* SnPb2Ge3Se6, isolated sheet: DFT (PBE) formation energy -0.31 eV per atom